First-principles data

Within HSE06+SOC, the interface of Ge0.90625Si0.09375 with ZnSe, strained to Ge (110) (remark: this method failed a lab check: barrier for electrons) is found to have a conduction band step from the first layer to the second layer of 0.0380 eV. R-3m SrNiF6(11-20) on Fm-3m Na2S(111) was studied in r²SCAN+rVV10, where its work per unit area to separate the interface into two free surfaces equals 0.933 J m-2, its smallest cross-interface atomic separation equals 2.23 Å and its interfacial dipole shift equals 3.24 eV. Within r²SCAN, orthorhombic N3TaTh (Pnma) is found to have a driving force (−ΔE) for reaction with solid copper of 0.00 eV per Cu atom and a first-stage gravimetric Cu uptake capacity of 0.0 %. P-421m BaSe3(101) on Fm-3m BaF2(111), fit 2 was studied in r²SCAN+rVV10, where its work per unit area to separate the interface into two free surfaces equals 0.409 J m-2, its smallest cross-interface atomic separation equals 2.48 Å and its interfacial dipole shift equals 0.384 eV. PbS(100)/Cu2CdSiTe4(001) was studied in r²SCAN+rVV10 with HSE06 band edges, where its valence band step from the substrate to the film equals -0.368 eV and its conduction band step from the substrate to the film equals -1.06 eV. NiAl(110)/K3P(10-10) was studied in r²SCAN+rVV10 with HSE06 band edges (remark: this method failed a lab check: a barrier's change between two metals on one substrate), where its Schottky barrier height for electrons equals 0.469 eV and its Schottky barrier height for holes equals 0.404 eV. Y on an AlGaAs2(001) substrate was studied in r²SCAN, where its interfacial energy γ equals -3.36 J m-2. MgF2(100)/Ba5Sb4(100) was studied in r²SCAN+rVV10 with HSE06 band edges, where its valence band step from the substrate to the film equals -6.92 eV and its conduction band step from the substrate to the film equals 2.00 eV.